Simulation summary

r2SCAN meta-GGA run on cubic cobalt metal (Fm-3m, No. 225), C_i-H_i defect pair, 108-site supercell, C–H distance 2.54 Å, 2 shared host neighbors, C coordinated by 6 Co and H by 6 Co finished: local magnetic moment on C = 0.15 Bohr magnetons, local magnetic moment on H = 0.02 Bohr magnetons